Calculated properties

Task: estimate the DLPNO-CCSD(T)/CBS//B3LYP-D4 plus ωB97M-V/SMD solvation result for Si-C oxidation in Si(OH)F2-CH3 (carbon-doped oxide low-k cluster model) by H2O2 with F⁻, aqueous (microsolvated by 3 additional waters, 1 M etchant with its components preassociated, oxidation via a stepwise route) (remark: this method missed its lab check).
Answer: Gibbs free energy of activation ΔG‡ at 25 °C for the greatest climb from the reactants or any previously reached minimum 120.5 kJ mol⁻¹ and log10 of the per-bond transition state theory rate in s⁻¹ at 25 °C with 1 M preformed etchant complex -8.3

Task: estimate the ωB97M-V/C-PCM//B3LYP-D4 result for Y–O bond cleavage in Y(OH)2(H2O)-OY(OH)2(H2O) (a cluster model of Y2O3) by H3PO4 in aqueous solution (3 additional explicit water molecules, 1 M etchant, pathway in which the metal first binds the incoming group) (remark: this method missed its lab check; the metal has fewer neighbors than in many solids, so may react far more easily than its film; the metal may hold too few waters; ωB97M-V's barriers on metals are below measured ones; forms with a further bridge, which can be much lower, were left out).
Answer: free energy of activation ΔG_act (25 °C, max. rise from reactants or any prior minimum, even off-path) 67.4 kJ mol⁻¹ and lg(k/s⁻¹) per bond from Eyring theory at 25 °C and c(etchant) = 1 mol/L 1.0

Task: estimate the LC-ωPBE-D3(BJ)/SMD//B3LYP-D4 result for the aqueous cleavage of the Ge-O bond of Ge(GeH3)3-OH (a cluster model of germanium) by HF2⁻ (associative attack at 1 molar etchant, with 3 more water molecules included explicitly) (remark: this method missed its lab check).
Answer: Gibbs free energy of activation ΔG‡ at 25 °C for the greatest climb from the reactants or any previously reached minimum 44.1 kJ mol⁻¹ and lg(k/s⁻¹) per bond from Eyring theory at 25 °C and c(etchant) = 1 mol/L 5.1

Q: What does r2SCAN-D4/SMD//B3LYP-D4 give for germanium-silicon bond oxidation by an aqueous etchant of H2O2 plus HCl in the GeH2(SiH3)-SiH3 cluster used to model SiGe (extra explicit H2O: 3, etchant: 1 M and preassociated, oxidation: single-step) (remark: this method missed its lab check; another saddle is lower in this method; ωB97M-V's barriers for Ge and SiGe are far above those from measured etch rates)?
A: The Gibbs free energy of activation ΔG‡ at 25 °C for the greatest climb from the reactants or any previously reached minimum is 99.5 kJ mol⁻¹ and the log10 of the per-bond transition state theory rate in s⁻¹ at 25 °C with 1 M preformed etchant complex is -4.6.

Task: estimate the LC-ωPBE-D3(BJ)/SMD//B3LYP-D4 result for the aqueous cleavage of the Si-O bond of Si(OH)3-OH by acid hydrolysis with H3O⁺ (no further explicit waters, etchant at 1 mol/L, associative path) (remark: this method missed its lab check; with so few waters the barrier may be far off).
Answer: Gibbs free energy of activation ΔG‡ at 25 °C for the greatest climb from the reactants or any previously reached minimum 49.8 kJ mol⁻¹ and lg(k/s⁻¹) per bond from Eyring theory at 25 °C and c(etchant) = 1 mol/L 4.1

Q: What does r2SCAN-D4/SMD//B3LYP-D4 give for the aqueous cleavage of the Si-Si bond of SiH2(SiH3)-SiH3 (a cluster model of silicon) by F⁻ (4 further explicit waters, etchant at 1 mol/L, associative path) (remark: this method missed its lab check)?
A: The Gibbs free energy of activation ΔG‡ at 25 °C for the greatest climb from the reactants or any previously reached minimum is 112.4 kJ mol⁻¹ and the lg(k/s⁻¹) per bond from Eyring theory at 25 °C and c(etchant) = 1 mol/L is -6.9.

Q: What does ωB97M-V/SMD//B3LYP-D4 give for the aqueous cleavage of the In-O bond of In(OH)2(H2O)-OZn(OH)(H2O)2 (a cluster model of an oxide of In, Ga, Zn or Sn, such as IGZO or ITO) by HCl (3 further explicit waters, etchant at 1 mol/L, its parts already together, an alternative to the lowest path found, a path on which the metal first binds the new group) (remark: this method missed its lab check; the metal has fewer neighbors than in many solids, so may react far more easily than its film; the metal may hold too few waters; ωB97M-V's barriers on metals are below measured ones; forms with a further bridge, which can be much lower, were left out)?
A: The Gibbs free energy of activation ΔG‡ at 25 °C for the greatest climb from the reactants or any previously reached minimum is 38.0 kJ mol⁻¹.

Q: What does r2SCAN-D4/SMD//B3LYP-D4 give for Si–N bond scission by aqueous HF/H3PO4 in the SiN_x model cluster SiH(OH)2-NHSiH3 (associative mechanism, 3 additional explicit waters, preformed etchant complex at 1 mol/L) (remark: this method missed its lab check; ωB97M-V's Si-N barriers are far below those from measured etch rates)?
A: The Gibbs free energy of activation ΔG‡ at 25 °C for the greatest climb from the reactants or any previously reached minimum is 30.9 kJ mol⁻¹ and the log10 of the per-bond transition state theory rate in s⁻¹ at 25 °C with 1 M preformed etchant complex is 7.4.

Q: What does ωB97M-V/C-PCM//B3LYP-D4 give for the aqueous oxidation of the Ge-Ge bond of Ge(OGeH3)(GeH3)2-GeH3 (a cluster model of germanium under its native oxide) by peracetic acid (3 extra explicit H2O, [etchant] = 1 M, multistep oxidation pathway) (remark: this method missed its lab check; probably too high, as this functional overestimates saddles with a long O-O bond; ωB97M-V's barriers for Ge and SiGe are far above those from measured etch rates)?
A: The Gibbs free energy of activation ΔG‡ at 25 °C for the greatest climb from the reactants or any previously reached minimum is 117.6 kJ mol⁻¹ and the lg(k/s⁻¹) per bond from Eyring theory at 25 °C and c(etchant) = 1 mol/L is -7.8.

Q: What does r2SCAN-D4/SMD//B3LYP-D4 give for HF2⁻-mediated Si–Ge bond scission in the SiGe model cluster SiH2(GeH3)-GeH3 in water (associative attack at 1 molar etchant, with 2 more water molecules included explicitly) (remark: this method missed its lab check; ωB97M-V's barriers for Ge and SiGe are far above those from measured etch rates)?
A: The Gibbs free energy of activation ΔG‡ at 25 °C for the greatest climb from the reactants or any previously reached minimum is 81.6 kJ mol⁻¹ and the lg(k/s⁻¹) per bond from Eyring theory at 25 °C and c(etchant) = 1 mol/L is -1.5.

Task: estimate the r2SCAN-D4/SMD//B3LYP-D4 result for the reaction of SiH(OH)2-SiH3 (a silicon cluster model) with H3O⁺ in water that hydrolyzes the Si–Si bond (microsolvated by 3 extra waters, 1 mol/L etchant, associative route, not the most favorable path found) (remark: this method missed its lab check; probably too high, as the hydronium must stay beside the bond).
Answer: Gibbs free energy of activation ΔG‡ at 25 °C for the greatest climb from the reactants or any previously reached minimum 143.2 kJ mol⁻¹

Task: estimate the ωB97M-V/SMD//B3LYP-D4 result for oxidation of the Si-H bond of Si(SiH3)2(OH)-H by H2O2 in HF-containing aqueous solution, Si(SiH3)2(OH)-H modelling Si (microsolvated by 3 additional waters, 1 M etchant with its components preassociated, oxidation via a stepwise route) (remark: this method missed its lab check).
Answer: Gibbs free energy of activation ΔG‡ at 25 °C for the greatest climb from the reactants or any previously reached minimum 115.3 kJ mol⁻¹ and log10 of the per-bond transition state theory rate in s⁻¹ at 25 °C with 1 M preformed etchant complex -7.4